| crystal | system | method | remark | energy relative to the average O site (charge +1) [eV] |
|---|---|---|---|---|
| hydrogen interstitial (H_i) in a-InGaZnO4 quenched at a rate of 3 K/ps | mean for O sites in In2Ga1 coordination | r2SCAN | a learned potential made the glass; not checked against measurements | -0.13 |
| a-In-Ga-Zn-O (In:Ga:Zn = 2:3:1) containing an H_i defect | mean for O sites in In1Ga2 coordination | r2SCAN | a learned potential made the glass; not checked against measurements | 0.01 |